Calculated properties

ordered Cd0.25Hg0.75S0.25Te0.75 [Amm2, no. 38], (001)-plane biaxial strain: +2% / r²SCAN / lattice parameter along the a axis 4.619 Å / cell parameter along the b axis 9.257 Å / length of lattice vector c 12.45 Å / crystal density 7.045 g/cm3 / mean NN distance 2.721 Å / minimum first-shell distance around S 2.630 Å
MgBa2N6Ge6O6 [R-3, no. 148] / r²SCAN / reciprocal of the direction-averaged inverse hole effective mass 2.048 m0
MnFe3Ni8 [Fmmm], +3% shear strain between [001] and [010] / PBEsol+DMFT / calculated bandgap energy 0.00 eV
Mg2PbSnSe2Te2 [P3m1, no. 156], (0001)-plane biaxial strain: -3% / HSE06 / calculated direct gap Eg,dir 2.187 eV / optical transition energy (median) 4.616 eV / strain-induced change in total energy 13.38 meV/atom / mean in-plane stress σ∥ (positive = tensile) -2.332 GPa
ordered Si0.5Ge0.5 [P-4m2, no. 115], (100)-plane biaxial strain: +1% / r²SCAN / optical transition energy (median) 3.914 eV / strain-induced change in total energy 2.411 meV/atom / mean in-plane stress σ∥ (positive = tensile) 1.921 GPa
SnZn2Au [P4/mmm, no. 123] / r²SCAN / volume 18.7 Å³/atom
CuPdPtSc [Pmmm, no. 47] / PBEsol (remark: without LO-TO splitting) / highest phonon wavenumber at q = 0 (without LO–TO splitting) 243 cm-1
ordered Hf0.8Zr0.2Se1.6Te0.4 [P3m1, no. 156], at a pressure of 2 GPa / OFR2 / mean density of states in a window of roughly ±0.4 eV centred on EF 0.182 states/eV per atom